Calculated properties

At the PW91 level, a neutral P-on-Sb antisite in In3PSb2 [Cm] (30-atom cell) shows a calculated energy gap between occupied and unoccupied states of 0.000 eV. According to r2SCAN, a neutral vacant Ta site in TiTa2Nb2N5 [I4/mmm] (50-atom cell, from the pure elements) (remark: doubtful: it includes the strain energy of another functional's geometry) has a formation energy of -0.98 eV.